Computed values

Compound & Symmetry & Theory & Energy of formation [eV per atom] \\
\hline
cubic Cu2 Mn3 Ni1 O8 & P4$_3$32 & r²SCAN & -1.6 \\
CdC6O4N2H2 & P21/c & r2SCAN+rVV10 & -0.5 \\
BaRu2O6 & P-31m & HSE06 & -1.5 \\
MgSiAsP & Cc & HSE06 & -0.4 \\
cubic Fe1 Mn2 Rh1 & F$\bar{4}$3m & r²SCAN & -0.2 \\
tetragonal Ba4 Ca1 O15 Ti5 & P4/mmm & r²SCAN & -3.4 \\
cubic Rh15 V1 Y16 & Fm$\bar{3}$m & r²SCAN & -0.8 \\
YAuO2 & R-3m & r²SCAN & -2.4 \\
Li2CdGeS4 & Pmn21 & r²SCAN & -1.0 \\
B1 strontium telluride & - & r2SCAN+rVV10 & -2.0 \\
orthorhombic Al1 Fe3 Mn4 & Fmmm & r²SCAN & 0.0 \\
monoclinic Mn1 P2 W1 & P2$_1$/m & r²SCAN & -0.5 \\